compound & space group & case & theory & remark & result \\
\hline
Bi2TeO6 & Cmce & (131) surface & r2SCAN+rVV10 & about 1.8 eV less on a face of like energy; the crystal distorts in a learned potential & electron affinity at the semilocal level 4.72 eV; semilocal ionisation potential IP = E$_{vac}$ − E$_{V}$ 6.98 eV \\
rhombohedral Ni-Rh compound Ni$_{3}$Rh$_{2}$ & R$\bar{3}$m & - & r2SCAN meta-GGA & - & mass per unit volume 10.44 g cm⁻³; ΔE vs. competing phases 43 meV atom⁻¹; energy of cohesion 4.93 eV atom⁻¹; D(E$_{F}$) 0.95 per eV per atom \\